We ran PET-OMat-S (machine-learned potential) on rhombohedral Fe3Zn [R-3m, no. 166] and found that its volume is 11.2 Å³ per atom.
When Nb6Pd3Au [Amm2] is calculated with WC (remark: doubtful), the density of states within about 0.2 eV of the Fermi level is 0.834 states/eV per atom.
When monoclinic C6Br6 [P21/c, no. 14] is calculated with HSE06+D3, the density is 3.305 g/cm³, the mean distance to the nearest neighbour is 1.634 Å, the lattice constant a is 8.621 Å, the lattice constant b is 4.158 Å, the lattice constant c is 17.31 Å and the β of the conventional cell is 116.8 °.
When 8H-ZnS ((11-20) in-plane biaxial strain of +2.4%, no out-of-plane cell relaxation) is calculated with LDA, the theoretical smallest direct gap is 1.715 eV. In experiments on unstrained ZnS (8H, P63mc), the band gap is 3.83 eV.
When orthorhombic NbCo6Si5 [Cmmm, no. 65] (pressurized to 6 GPa) is calculated with r2SCAN, the lattice constant a is 4.031 Å, the lattice constant b is 12.22 Å, the lattice constant c is 5.263 Å, the density is 7.517 g/cm³, the mean distance to the nearest neighbour is 2.350 Å and the mean distance from the Nb site to its 14 nearest neighbours is 2.617 Å.
We ran SevenNet-l3i5 (machine-learned potential) on monoclinic Au2GeO3 [Cc, no. 9] and found that its volume is 16.0 Å³ per atom.
When tetragonal Ni5MgAs [P4/mmm, no. 123] is calculated with PET-OMat-S (machine-learned potential), the formation energy is -0.15 eV per atom.
We ran MACE-MPA-0 (machine-learned potential) on HfZr2Pt4Bi4 [I-42m] (+3.38% shear strain between [100] and [001]) and found that its energy relative to the unstrained cell is 3.254 meV/atom and its shear stress is 1.210 GPa.